First-principles data

| crystal | symmetry | case | functional | remark | result |
|---|---|---|---|---|---|
| zircon (ZrSiO₄) | - | Y_Si defect, with the pure elements as reservoirs | rev-vdW-DF2 with HSE06 band edges | not converged with the cell's size; not checked against measurements | midgap formation energy 2.72 eV; most stable charge state with the Fermi level at midgap -1 e |
| Pt(111) (clean surface) | - | reaction Hf(OtBu)4 → C16H35HfO4* + H* (by C-H scission; Hf(OtBu)4 = tetrakis(tert-butoxo)hafnium), 1.67 nm² cell | optB88-vdW//r²SCAN+rVV10 | not checked against measurements; its electronic state is in doubt | reaction energy from the separated reactants to the adsorbed products -2.23 eV |
| hexagonal La2O3 | P-3m1 | Si on La's site next to a vacancy of O, in its lowest form at each charge | HSE06 hybrid DFT | not checked against measurements | lowest principal value of the force dipole tensor at defect charge q = +1, Fermi level at the top of the valence band (positive when it dilates the crystal) -9.0 eV; intermediate principal value of the elastic dipole tensor (positive = expansive) for charge state +1, Fermi level at the VBM -7.1 eV; maximum eigenvalue of the elastic dipole tensor Pij for q = +1 and EF = E_VBM (positive = expansive) 5.1 eV |
| amorphous InGaZnO_x (In/Ga/Zn molar ratio 2/1/1) | - | O atom (bonded to 3 In and 1 Ga at 2.02 to 2.27 Å), defect-free, quenched sample 2 | r2SCAN meta-GGA | such values missed their lab check; a learned potential made the glass | NQCC C_Q for ¹⁷O -3.68 MHz; EFG asymmetry parameter η 0.47 |
| AlF₃(C₂H₄) → AlF₂(C₂H₄) + F (gas phase) | - | - | r²SCAN-D4//ωB97X-D3(BJ) | not checked against measurements | bond dissociation energy at 0 K 6.05 eV |
| an O vacancy with added N near the interface of amorphous SiO2 on amorphous InGaZnO4 (model 2) | - | 1.7 Å into the amorphous SiO2 from interface 1 | HISS | one site in one model; includes a wider rearrangement of the stack; not checked against measurements | ΔE_pass relative to N₂ molecules, EF at mid-gap of a-InGaZnO₄ (negative = exothermic) 1.18 eV; defect passivation energy using NH₃ precursor, 3/2 H₂ released, mid-gap Fermi level of amorphous InGaZnO₄ (negative = energy released) 2.41 eV |
| regular Al-O bond near the interface of Al2O3 on As-terminated In0.5Ga0.5As(001) | - | 1.0 Å into the amorphous Al2O3 from interface 1, the upper As-terminated (001) face of In0.5Ga0.5As against Al2O3, total charge 0, reaction: Al-O + H2 → Al-H + H-O | r²SCAN + harmonic transition-state theory | one path at one site in one model; the bonds that change differ from those named; only H's modes are counted; no tunnelling; not checked against measurements | factor by which the forward reaction is faster with hydrogen than with deuterium at 125 °C 1.5; factor by which the forward reaction is faster with hydrogen than with deuterium at 400 °C 1.7; H/D KIE for the reverse step at 125 °C 2.6; H/D KIE for the reverse step at 400 °C 2.0 |
| bare m-ZrO₂(1̄11) with adsorbed H₂ | - | coverage 0.75 per nm², intact | rev-vdW-DF2//r²SCAN+rVV10 | - | adsorbate binding energy Eb (more negative = stronger binding) -0.15 eV |
| reactant complex of the gas-phase protolysis Rh(CH2CHCHCH2)Cp + HCOOH → Rh(CH2CHCHCH2)(HCOO) + CpH | - | singlet | ωB97X-D3(BJ) | - | H-C bond distance (bond that forms during the reaction) 2.65 angstrom; H-C MBO (bond formed on reaction) 0.03 |
| H–Si(110) (every top-layer Si singly H-terminated) | - | reaction PH2(tBu) → PH(tBu)* + H* (opening one of the surface's Si-Si bonds; PH2(tBu) = (tert-butyl)phosphine), 1.25 nm² cell | r²SCAN+rVV10 | this method missed its lab check on barriers | reaction barrier from the adsorbed state 1.58 eV; transition-state energy relative to the separated reactants 1.29 eV |
| solid Ru(C4H6)(CO)3 (C4H6 has SMILES C=CC=C) | - | molecular crystal, space group Pnma, 4 formula units per primitive cell, hypothetical packing copied from the Fe analogue | PBE0-D4//rev-vdW-DF2 | the same calculation in rev-vdW-DF2 missed its lab check on differences between like compounds; melting and decomposition are ignored; this method overstates metal-organics' vapor pressures, on average over tenfold | decimal logarithm of the saturated vapour pressure in Pa at -50 °C 0.8; decimal logarithm of the saturated vapour pressure in Pa at 0 °C 3.4; decimal logarithm of the saturated vapour pressure in Pa at 25 °C 4.3; decimal logarithm of the saturated vapour pressure in Pa at 50 °C 5.1; sublimation temperature at 1 Torr vapor pressure 246 K |
| CHCC(O)CHC/Ir(211) | - | - | rev-vdW-DF2 | - | smallest bond length between C of the adsorbate and Ir of the surface 1.94 angstrom; d_max(C-C) within the adsorbate 1.51 angstrom; longest C–H bond in the adsorbed species 1.10 angstrom; r(C–O) within the adsorbate 1.22 angstrom |
| cubic scandium(III) oxide | - | F_O defect | HSE06 hybrid DFT | this method missed its lab check | upper limit of the stable charge-state range 1 e; lowest stable charge state -1 e |
| the asymmetric 58° grain boundary (5 -7 2 11)/(5 -3 -2 -1) in hcp Ru | - | - | LAK + Landauer transport | the same calculation in r2SCAN missed its lab check | RA 0.836 fΩ m²; mean electron reflection probability for incidence from the (5 7̄ 2 11) grain 60.3 %; mean electron reflection probability for incidence from the (5 3̄ 2̄ 1̄) grain 54.4 %; Landauer conductance per unit area 0.6858 ×10¹⁵ S/m² |
| surface reaction TiI₄(a) → TiI₃(a) + I(a) on the Si termination of TiSi(210) (unit cell axes b < c < a) | - | - | rev-vdW-DF2 | this method puts whole depositions too far uphill | ΔrE for separately adsorbed species -0.17 eV |
| gas-phase reaction Ti(OMe)4(C2H4) → Ti(OMe)4 + C2H4 | - | - | ωB97M(2)//PBE0-D3(BJ) | not checked against measurements; a ligand is only loosely held | reaction enthalpy for bond cleavage at 298 K 9.1 kJ/mol |
| gas-phase reaction TeH(OtBu) → TeH(OH) + Me2C=CH2 | - | - | PBE0-D3(BJ) | not checked against measurements | enthalpy of activation at 298 K (one step) 209.5 kJ/mol; single-step entropy of activation, ΔS‡, at 298 K and 1 bar 15 J/(mol K) |
| 2-atom Pt cluster on TiN(111) capped by 1 ML NH occupying the N sites of the following layer | - | lowest form found, unreacted with the surface | DFT (PBEsol) | the same calculation in r2SCAN+rVV10 missed its lab check; rests on an intact structure that is metastable against reacting with the surface; the program warned about an electronic state; an idealized termination | average energy per atom needed to remove all atoms of the cluster from the surface to vacuum as free atoms 3.31 eV |
| Al | Fm-3m | free-standing 0.75 nm diameter [111] nanowire, 19 atoms per repeat, 300 K, current along the wire | PBEsol on rescaled r²SCAN geometries | not checked against measurements | ballistic conductance at E − EF = -0.2 eV 2.05 G₀; ballistic conductance at E − EF = -0.1 eV 3.10 G₀; ballistic conductance at E − EF = +0.1 eV 5.10 G₀; ballistic conductance at E − EF = +0.2 eV 3.87 G₀ |
| α-AlF3(01-12) with one added AlF3 unit | - | reaction Al(SCH3)2* + F* + CH3SH(g) → Al(SCH3)3* + HF(g) at the added Al atom (originally bonded to 5 F), 1.92 nm² cell | ωB97M-V//r²SCAN+rVV10 | not checked against measurements | reaction energy ΔE for taking up the ligand 0.85 eV |
| C interstitial at an asymmetric CSL boundary in bcc Mo, Σ = 17, θ = 61.9°, boundary planes (1 5̄ 5)/(7̄ 1̄ 1) | - | site ranked 48 of 64 from the most stable by a learned potential, 0.71 solute atoms per nm² | RPBE | not checked against measurements | energy change on moving the solute from its most stable site in bulk Mo to this site (negative if bound) -0.44 eV |
| single Ru adatom on clean NiAl(110) | - | - | r²SCAN+rVV10 | - | minimum adatom–Ni distance in the ground-state adsorption geometry 2.36 angstrom; height above the topmost atom of the clean surface at the most stable adsorption site 1.49 angstrom; Bader charge in the ground-state adsorption site -0.92 e; absolute value of the Hirshfeld-projected spin moment on the adatom, most stable site 1.84 μ_B |
| aqueous cleavage of the Sn-O bond of Sn(OH)3-OGa(OH)2(H2O) (a cluster model of an oxide of In, Ga, Zn or Sn, such as IGZO or ITO) by water | - | 3 further explicit waters, in pure water, hydrolysis | B3LYP-D4/C-PCM | this method missed its lab check; the metal has fewer neighbors than in many solids, so may react far more easily than its film; the metal may hold too few waters; ωB97M-V's barriers on metals are below measured ones; forms with a further bridge, which can be much lower, were left out | Gibbs energy change at 25 °C on going from the structure at the foot of the ωB97M-V barrier to the one at its top 38.3 kJ/mol |
| Gd,Nb-codoped polar orthorhombic HfO₂ (Pca2₁) with 6.25% Gd and 6.25% Nb on the cation sites | - | stress-free, one quasi-random Hf28Gd2Nb2O64 cell | HSE06 hybrid DFT | not checked against measurements | ε∞ (mean) 4.49 |